Simulation summary

Calculations on R3m GeTe(11-20) on P3121 Te(10-10) with r²SCAN+rVV10 yield a work of separation W_sep of 0.450 J/m2, a minimum distance across the interface d_min of 3.02 Å and an interface dipole Δ of 0.479 eV.
With r²SCAN+rVV10, we obtain for bcc Cs (100) covered by cubic LaMg (100) a work of separation W_sep of 0.478 J/m2, a minimum distance across the interface d_min of 3.82 Å and a work function difference (LaMg minus Cs) of 1.44 eV.
With r²SCAN+rVV10, we obtain for fcc Co (111) covered by bcc Na (110) a work of separation W_sep of 1.57 J/m2, a minimum distance across the interface d_min of 2.81 Å and a work function difference (Na minus Co) of -2.15 eV.
With r²SCAN+rVV10, we obtain for orthorhombic RbO (011) covered by cubic CsH (110) a work of separation W_sep of 0.270 J/m2, a minimum distance across the interface d_min of 2.97 Å and an interface dipole Δ of 0.791 eV.
With r²SCAN+rVV10, we obtain for R-3m Bi(0001) on P63/mmc Co(0001), fit 2 a work of separation W_sep of 1.35 J/m2, a minimum distance across the interface d_min of 2.62 Å and a work function difference (Bi minus Co) of -1.11 eV.
Calculations on P63/mcm Ti5Si3(10-10) on I-43d Bi4Si3O12(110) with r²SCAN+rVV10 (remark: this method failed a lab check: work of separation) yield a work of separation W_sep of 3.25 J/m2.
Calculations on trigonal La2O3 (0001) covered by TaN (10-10) (P-62m) with r²SCAN+rVV10 (remark: this method failed a lab check: work of separation) yield a work of separation W_sep of 2.43 J/m2.
With r²SCAN+rVV10, we obtain for cubic CoAl (110) covered by hexagonal Ti (10-11) a work of separation W_sep of 4.44 J/m2, a minimum distance across the interface d_min of 2.26 Å and a work function difference (Ti minus CoAl) of -0.992 eV.
Calculations on Pa-3 RuSe2(100) on Pm-3m SrZrO3(100) with r²SCAN+rVV10 yield a work of separation W_sep of 0.766 J/m2, a minimum distance across the interface d_min of 2.90 Å and an interface dipole Δ of 1.79 eV.
With r²SCAN+rVV10, we obtain for SiC (111)B (F-43m) covered by hexagonal K3Bi (0001) a work of separation W_sep of 1.70 J/m2, a minimum distance across the interface d_min of 2.76 Å and an interface dipole Δ of -3.22 eV.
With r²SCAN+rVV10, we obtain for cubic ZnSe (110) covered by cubic HfO2 (110) a work of separation W_sep of 0.662 J/m2, a minimum distance across the interface d_min of 1.89 Å and an interface dipole Δ of -0.899 eV.
Calculations on perovskite GdScO3 (001) covered by cubic CdS (110) with r²SCAN+rVV10 yield a work of separation W_sep of 1.33 J/m2 and a minimum distance across the interface d_min of 2.26 Å.
With r²SCAN+rVV10, we obtain for orthorhombic Ru2Si (100) covered by hexagonal Mg (0001) a work of separation W_sep of 3.35 J/m2, a minimum distance across the interface d_min of 2.61 Å and a work function difference (Mg minus Ru2Si) of -0.620 eV.
Calculations on Fm-3m Au(111) on P-3m1 Sb2Te(0001) with r²SCAN+rVV10 yield a work of separation W_sep of 1.08 J/m2, a minimum distance across the interface d_min of 2.67 Å and a work function difference (Au minus Sb2Te) of 0.964 eV.
With r²SCAN+rVV10, we obtain for cubic ZnSe (110) covered by cubic OsSi (110) a work of separation W_sep of 1.44 J/m2, a minimum distance across the interface d_min of 2.35 Å and an interface dipole Δ of 0.784 eV.
With r²SCAN+rVV10, we obtain for tetragonal AlInAs2 (100) [zincblende (110)] covered by fcc Pd (111), fit 4 (remark: this method failed a lab check: work of separation) a work of separation W_sep of 2.50 J/m2.